Calculated properties

Compound, Space group, Case, Theory, Remark, Result
N on O's site in amorphous Ga-Zn oxide (Ga:Zn = 2:1), -, "at an O site originally bonded to Ga at 1.86 Å, Ga at 1.92 Å, Ga at 2.02 Å", DFT (r2SCAN), "a learned potential made the glass; not checked against measurements, and a related check on crystals missed; a single hole may be bound too weakly; one site in one model", transition level below conduction band (0/-1) 1.08 eV; transition level above valence band (0/-1) 0.47 eV
Pt, Fm-3m, "cleavage through a sheet of Si on Pt sites in the (111) plane, 3.72 Si per nm² or 1 per 4 primitive cells of the plane, neutral cell, cut between atomic planes 2.27 Å apart", PBEsol on rescaled r²SCAN geometries, the same calculation in r2SCAN missed its lab check, "change in the relaxed work of separation per Si atom (its segregation energy from the crystal to the new surface, negative if it embrittles) -0.73 eV; relative change in the relaxed work of separation (from the pure crystal's) -11.9 %"
bare molybdenum(110), -, "MoCl5 adsorbed on a full inhibitor layer of ethanethiol (bound by EtSH → C2H5S* + ½ H2; 5.9 per nm²), less one molecule per cell,, in-plane cell area 1.54 nm²", r²SCAN+rVV10, "not checked against measurements; the inhibitors move aside, over an unknown barrier", molecular adsorption energy (negative if bound) -3.95 eV
"*SiHF₃ → *SiF₃ + *H on t-MoSi₂(112) (tetragonal phase, Si-terminated)", -, -, harmonic transition-state theory on RPBE//rev-vdW-DF2, -, "log10 of the forward rate constant in s⁻¹ (200 °C) 3.5; log10 of the forward rate constant in s⁻¹ (300 °C) 4.9; log10 of the forward rate constant in s⁻¹ (400 °C) 5.9; log10 of the backward rate constant in s⁻¹ (300 °C, per site at unit coverages) -2.9; log10 of the reaction probability per collision from the gas (300 °C) -11.3"
"formation of [ZrCl₂(OH)₂(H₂O)₂] and H₂O from [ZrCl(OH)₃(H₂O)₂], Cl⁻ and H⁺ in aqueous solution", -, -, ωB97M-V/SMD//B3LYP-D4 with 12 explicit outer waters plus a DLPNO-CCSD(T) correction found without them, "not checked against measurements, and ωB97M-V/SMD's mean absolute error on binding constants is 1.8 log units", log10 of the equilibrium constant at 25 °C 2.7
one He atom on free-standing monolayer h-BN with a triangular nine-atom hole (six B and three N) whose 9 rim atoms each carry one H, -, TS geometry for crossing the membrane, HSE06-D3(BJ) on r²SCAN+rVV10 geometries, -, calculated gap between the filled and empty levels at Γ (in a periodic sheet of 96 atoms) 5.50 eV
adsorbed CH₂ on Ir(111) with preadsorbed CH₃ at 7.8 per nm², -, slab cell with a surface area of 1.03 nm², r²SCAN+rVV10//rev-vdW-DF2, "the same calculation in rev-vdW-DF2 missed its lab check on clean surfaces; the layer rearranges into a higher form than its reference, and a lower one may exist; an adsorbed state may be short-lived", formation energy (against CH4(g) and H2(g)) 1.48 eV; change in adsorption energy from the clean surface (positive if weaker) 0.83 eV
c-silicon, -, "platinum-hydrogen pair (Pt_Si–Hᵢ), charge -1, atom: Si with 3 Si at 2.32 to 2.34 Å and 1 Pt at 2.36 Å, 2.4 Å from the defect", HSE06 ΔSCF on r²SCAN geometries, such values missed their lab check; the ground state's spin is unsure; one k-point can split like atoms by about 0.3 eV; the frozen core may make Si's shifts 10 to 20% too large, core-level Si 2p binding-energy shift (relative to the perfect crystal) -0.81 eV
m-hafnia, -, "hafnium-site strontium, net magnetization 0 μB (q = 0), 1 μB (q = -1), metastable geometry for q = -1", HISS, "one charge is never the lowest (negative U); the carrier changes its orbital on the way; one vibration describes it poorly; from an extrapolated curve; such barriers missed their lab check, and real ones can be far lower", classical capture barrier from the configuration-coordinate curves (electron capture at charge 0) 0.03 eV; Marcus capture barrier (electron capture at charge 0) 0.01 eV
an extra Al atom in amorphous SiO2 of low density, -, "charge 0, mean over cells' lowest sites", DFT (r2SCAN), the glass is a bond-switching model, Bader charge of Al 2.59 e; net spin moment 1 μB
"bare Ge(100), with buckled dimers (p(2×2))", -, "B atom (in B2H6; bonded to 4 H) of reacted B2H6 (rearranged), coverage 0.78 per nm²", HSE06 ΔSCF on r²SCAN+rVV10 geometries, "its lab check passed, but had no case like this; other products may be lower", "core-level B 1s binding energy (from the vacuum level of the adsorbate-free surface, calibrated to one measured line) 193.55 eV"
wurtzite zinc(II) oxide, -, "zinc-site gold, charge +1, atom: O with 3 Zn at 2.00 to 2.08 Å and 1 Au at 2.06 Å, 2.1 Å from the defect", HSE06 ΔSCF on r²SCAN geometries, such values missed their lab check, core-level O 1s binding-energy shift (relative to the perfect crystal) 0.92 eV
"(100) crystal plane of beta-phase ZrF₄, as a surface", -, "reaction Zr(CO)2* + 4 F* → Zr vacancy + ZrF4(CO)2(g) at a top Zr atom (originally bonded to 6 F), 1.54 nm² slab cell", rev-vdW-DF2//r²SCAN+rVV10, not checked against measurements, desorption energy of the etch product 2.68 eV
"O_i defect in amorphous In-Ga-Zn oxide, cation ratio In:Ga:Zn = 2:3:1", -, "local structure when q = 0: peroxide unit, O–Ga/O–In = 1.94/2.12 Å for one O and 2.00/2.61 Å for the other, EC − EF = 0, energy referred to ½O₂", HSE06 (relaxed in HSE06), "a learned potential made the glass; not checked against measurements, and a related check on crystals missed; one site in one model", formation energy (charge 0) 1.14 eV
gaseous W4Cl16S4, -, "from the crystal with space group P21/c, 2 formula units per primitive cell", r²SCAN on an unrelaxed geometry taken from a crystal, -, energy of the S = 1 state relative to the S = 0 state 218 kJ/mol; energy of the S = 2 state relative to the S = 0 state 434 kJ/mol; energy of the S = 4 state relative to the S = 0 state 867 kJ/mol; energy of the S = 6 state relative to the S = 0 state 1421 kJ/mol
gaseous GaCl3(NMe3), -, name: trichloro(trimethylamine)gallium, r²SCAN-D4//ωB97X-D3(BJ), not checked against measurements, vertical ionization energy 9.99 eV; adiabatic ionization energy (the cation is in loosely held pieces) 8.82 eV; adiabatic electron affinity 0.58 eV; anion vertical detachment energy 2.15 eV